AgCuAl in C2/m, +3% biaxial strain in the (001) plane by r2SCAN meta-GGA (remark: doubtful) -> elastic strain energy 1.547 meV atom⁻¹
BaCa2F6 in P-3m1, +0.8% biaxial strain in the (0001) plane by DFT (PBEsol) -> elastic strain energy 0.384 meV atom⁻¹, average in-plane normal stress (+ tensile, − compressive) 0.862 GPa
Co5Pd in Amm2, +1.5% biaxial strain in the (001) plane by PET-OMat-S (machine-learned potential) -> elastic strain energy 5.280 meV atom⁻¹, average in-plane normal stress (+ tensile, − compressive) 4.732 GPa
Mg2CdPb in Pmm2, -2% biaxial strain in the (100) plane by DFT (PBE) (remark: doubtful) -> elastic strain energy 4.533 meV atom⁻¹
WZ gallium(III) arsenide, +1.5% uniaxial strain along [0001], other dimensions held by MACE-MPA-0+D3(BJ) (machine-learned potential) -> elastic strain energy 2.497 meV atom⁻¹, uniaxial stress (+ tensile, − compressive) 2.272 GPa
SnBiSbTe4, ultrathin sheet, +1.5% biaxial strain in its plane by PET-OMAD-S (machine-learned potential) -> elastic strain energy 2.314 meV atom⁻¹, average in-plane stress (tensile positive) 1.057 N/m
GeSiN2O in Cm, -0.5% biaxial strain in the (001) plane by DFT (PBE) -> elastic strain energy 0.566 meV atom⁻¹, average in-plane normal stress (+ tensile, − compressive) -1.338 GPa
titania (TiO2) in Fd-3m, +2.4% biaxial strain in the (001) plane, other dimensions held by DFT (PBEsol) -> elastic strain energy 15.70 meV atom⁻¹, average in-plane normal stress (+ tensile, − compressive) 4.375 GPa